Simulation summary

| Formula | System | Theory | Remark | Result |
|---|---|---|---|---|
| In-Ga-Zn oxide (amorphous, 5:1:3 metal atomic ratio) | In atom (bonded to 4 O; to 6 O without the defect; 2.77 Å from the defect) at an O vacancy (charge +2; the missing O was bonded to 3 In and 1 Zn; nearest metals Zn at 2.1 Å, In at 2.5 Å, In at 2.8 Å, In at 2.9 Å and Zn at 3.2 Å) | DFT (r2SCAN) | such values missed their lab check, which had only other elements; a learned potential made the glass; includes a lasting rearrangement of the glass | indium-115 quadrupolar coupling C_Q -293 MHz; asymmetry parameter η of the electric field gradient tensor 0.25 |
| amorphous In-Ga-Zn oxide (In:Ga:Zn = 1:2:1) | In atom (bonded to 6 O; 3.54 Å from the defect) at an O vacancy holding two H (charge 0; as two H on metals; the missing O was bonded to 1 Ga and 3 Zn; nearest metals Zn at 1.7 Å, Zn at 1.9 Å, Zn at 1.9 Å, Ga at 2.4 Å and In at 3.5 Å) | HSE06 on r²SCAN geometries | such values missed their lab check, which had only other elements; a learned potential made the glass; includes a lasting rearrangement of the glass | indium-115 quadrupolar coupling C_Q 115 MHz |
| In-Ga-Zn oxide (amorphous, 3:1:2 metal atomic ratio) | In atom (bonded to 6 O at 2.13 to 2.40 Å), defect-free, melt-quenched sample 7 | LAK on r²SCAN geometries | such values missed their lab check, which had only other elements; a learned potential made the glass | indium-115 quadrupolar coupling C_Q 207 MHz |
| amorphous InGaZnO₄ (a-InGaZnO₄) | In atom (bonded to 6 O; 3.96 Å from the defect) at an O vacancy holding one H (charge -1; as H on metal; the missing O was bonded to 1 In and 3 Ga; nearest metals Ga at 2.0 Å, Ga at 2.2 Å, Ga at 2.5 Å, In at 2.5 Å and In at 2.9 Å) | HSE06 on r²SCAN geometries | such values missed their lab check, which had only other elements; a learned potential made the glass; metals trap two of the electrons, and in HSE06 such forms are almost never as stable as charge +1 | indium-115 quadrupolar coupling C_Q 189 MHz |